LaScGeN2O2 (space group P3m1, trigonal) was studied in DFT (PBEsol), where its average electron effective mass equals 0.56 m_0.
CaGeCl4 (space group C2/m, monoclinic) was studied in DFT-LDA, where its average electron effective mass equals 0.65 m_0.
Ga4In4P5As3 (space group Pmm2, orthorhombic) was studied in r2SCAN meta-GGA, where its average electron effective mass equals 0.07 m_0.
GaAlSe3 (space group Cmc21, orthorhombic) (+2.4% biaxial strain in the (010) plane) was studied in rev-vdW-DF2, where its average electron effective mass equals 0.12 m_0.
Within HISS, Ba2MnP2O8 (space group C2/m, monoclinic) (+0.8% biaxial strain in the (001) plane) is found to have an average electron effective mass of 0.83 m_0.
Ga2Al4P5As (space group Cm, monoclinic) (+1% biaxial strain in the (001) plane) was studied in mBJ, where its average electron effective mass equals 0.40 m_0.
Within DFT (PBEsol), Sr2MgBN3 (space group P4/mmm, tetragonal) is found to have an average electron effective mass of 0.18 m_0.
MgZn5S4Te2 (space group R3, rhombohedral) was studied in DFT (PBEsol), where its average electron effective mass equals 0.18 m_0.
C10H22MnN4O16P4 (space group P-1) was studied in SOGGA (remark: doubtful), where its average electron effective mass equals 7.46 m_0.
Zr3Sn2S3Se7 (space group P3m1, trigonal) was studied in r²SCAN+rVV10, where its average electron effective mass equals 0.47 m_0.
C4H5N3O5 (space group P-1, triclinic) (at 3 GPa) was studied in HISS, where its average electron effective mass equals 3.65 m_0.
Within r2SCAN meta-GGA, Mg3Hg2ZnTe6 (space group Cm, monoclinic) (on the lattice of Cd3Hg2ZnTe6) is found to have an average electron effective mass of 0.12 m_0.